Calculated properties

## ordered Mg₂Si₀.₅Ge₀.₅ (P4/mmm)
PBE0 results
remark: doubtful: it includes the strain energy of another functional's geometry
excess enthalpy over a mechanical mixture of Fm-3m Mg₂Ge and Fm-3m Mg₂Si: -0.005 meV/atom